| formula | symmetry | functional | theoretical VBM–CBM gap [eV] | experiment |
|---|---|---|---|---|
| BaCuScTe3 | Cmcm | HSE06 hybrid DFT | 0.90 | - |
| Pd3P | Pnma | r2SCAN meta-GGA | 0.00 | band gap 0 eV (Fe3C type, oP16, a metal, no gap) |
| RbK2Tl2Cl5 | Immm | HSE06 hybrid DFT | 4.30 | - |
| rock-salt LaP | - | HSE06 hybrid DFT | 0.15 | - |
| K4PN3 | R3 | HSE06 hybrid DFT | 1.99 | - |
| RbHgGeF6 | P-1 | DD-RSH-CAM with spin-orbit coupling | 8.18 | - |
| YB3O6 | P-6m2 | HSE06 hybrid DFT | 5.90 | - |
| CuAu-I-type MnIr | - | r2SCAN meta-GGA | 0.00 | - |
| ScIrSi | Pnma | r2SCAN meta-GGA | 0.00 | - |
| Sn(TeO3)2 | P21 | HSE06 hybrid DFT | 4.75 | - |
| CdInAlTe4 | I-4 | HSE06 hybrid DFT | 2.12 | - |
| K3(NO2)2I | Cm | r2SCAN meta-GGA | 2.99 | - |